DFT results

crystal  functional  remark  electron barrier [eV]  hole barrier [eV]
Nb(100)/1L WSSe (Se side down)  r2SCAN+rVV10 with HSE06 band edges  this method failed a lab check: a barrier's change between two contacts, against spectra  0.706  1.224
PdTe contact to Si(111)  r2SCAN with HSE06 band edges  this method failed its lab check  0.64  0.48
HfNi2Si2 on c-BN(001)  r2SCAN with HSE06 band edges  this method failed its lab check  2.80  2.99
PdPb₂ contact to Si(110)  r2SCAN with HSE06 band edges  this method failed its lab check  0.66  0.46